At the PBEsol level, PtCo5Al6 (Cmmm) (under 2 GPa) shows a DOS near E_F (about ±0.4 eV) of 0.502 states/eV per atom, a spin polarisation near the Fermi level of 20.24 % and a largest atomic spin magnetic moment of 0.314 μ_B.
At the PBEsol level, Hg5ZnS4Te2 (P3m1) shows an elastic stiffness c44 of 12.18 GPa, a Poisson's ratio (Hill) of 0.377, a longitudinal acoustic velocity (polycrystalline average) of 3.103 km/s, a polycrystalline shear wave velocity of 1.381 km/s and a θ_D from elastic constants of 154.1 K.